crystal  system  functional  remark  ⁷¹Ga QCC (C_Q) [MHz]
a-Ga2O3  Ga atom (bonded to 4 O at 1.83 to 1.92 Å) (the higher in coupling of 2 such), quenched sample no. 6, free of defects  LAK on r²SCAN geometries  such values missed their lab check; a learned potential made the glass  32.6
amorphous In-Ga oxide (In:Ga = 1:5)  Ga atom (bonded to 4 O; 1.62 Å from the defect) at an O vacancy with one H 3.2 Å away (charge -1; as H on metal; the missing O was bonded to 3 Ga; the metals nearest to the vacant site are Ga at 1.6 Å, In at 1.8 Å, Ga at 2.1 Å, Ga at 3.1 Å and Ga at 3.4 Å)  LAK on r²SCAN geometries  such values missed their lab check; a learned potential made the glass; metals trap two of the electrons, and in HSE06 such forms are almost never as stable as charge +1  -21.5